tetragonal GdCuOSe (100) in P4/nmm, no. 129, t_film = 3.9 Å by PBEsol => avg. NN distance rNN 2.261 Å, film thickness measured between the outermost atomic centers 2.946 Å, shortest nearest-neighbor distance 2.149 Å
Ta in Im-3m, (311) surface, 4.5 Å film by r2SCAN => avg. NN distance rNN 2.605 Å, film thickness measured between the outermost atomic centers 3.455 Å, shortest nearest-neighbor distance 2.587 Å
hexagonal CaCdPb (101̄0) in P6̄2m, no. 189, t_film = 20.0 Å by r2SCAN => avg. NN distance rNN 3.088 Å, film thickness measured between the outermost atomic centers 18.91 Å, shortest nearest-neighbor distance 2.960 Å
tetragonal CaZrP (100) in P4/nmm, no. 129, t_film = 14.4 Å by r2SCAN => avg. NN distance rNN 2.843 Å, film thickness measured between the outermost atomic centers 12.63 Å, shortest nearest-neighbor distance 2.658 Å
Zr3Mn3Ge2Si, (10-10) film, about 11 Å thick (on the ordered crystal's own axes), with Sn for the outermost Ge by PBEsol => avg. NN distance rNN 2.551 Å, height difference Δz between the highest and lowest atoms 10.47 Å, nearest-neighbour separation between a substitutional atom and the host film 2.777 Å
rhombohedral V₄Mo (0001) in R3̄m, no. 166, t_film = 4.3 Å by r2SCAN => avg. NN distance rNN 2.261 Å, film thickness measured between the outermost atomic centers 2.991 Å, shortest nearest-neighbor distance 2.188 Å
Pt3Ni7 in Pmm2, (110) surface, 6.3 Å film by r2SCAN => avg. NN distance rNN 2.481 Å, film thickness measured between the outermost atomic centers 4.337 Å, shortest nearest-neighbor distance 2.418 Å
monoclinic AsP in P2/m, no. 10, atomically thin sheet, number of layers: 3 by rVV10 => avg. NN distance rNN 2.345 Å, height difference Δz between the highest and lowest atoms 9.563 Å, avg. interlayer spacing 4.067 Å
rhombohedral InAlAsSb (112̄0) in R3m, no. 160, t_film = 8.6 Å by HSE06 => avg. NN distance rNN 2.599 Å, film thickness measured between the outermost atomic centers 7.707 Å, shortest nearest-neighbor distance 2.454 Å
YGa3 in Pm-3m, (111) surface, 14.6 Å film by r2SCAN => avg. NN distance rNN 2.917 Å, film thickness measured between the outermost atomic centers 12.51 Å, shortest nearest-neighbor distance 2.788 Å
orthorhombic Zr₃TaN₂ (010) in Cmcm, no. 63, t_film = 11.0 Å by r2SCAN => avg. NN distance rNN 2.186 Å, film thickness measured between the outermost atomic centers 10.36 Å, shortest nearest-neighbor distance 2.045 Å
rhombohedral CsReF₆ (112̄0) in R3̄, no. 148, t_film = 8.0 Å by PBEsol => avg. NN distance rNN 2.041 Å, film thickness measured between the outermost atomic centers 6.795 Å, shortest nearest-neighbor distance 1.866 Å